Formula & Symmetry & System & Theory & Result \\
\hline
Y-Pt-Cu-Au compound YPt2Cu7Au3 & #44 & - & r2SCAN meta-GGA & ρ_calc 13.14 g/cm^3; cohesive energy 4.36 eV atom⁻¹; total DOS at the Fermi energy 0.327 per eV per atom \\
Sc-Zr-Ru-Bi compound ScZr2Ru4Bi & #139 & (112)-oriented surface & r²SCAN+rVV10 & surface energy 2.36 J/m² \\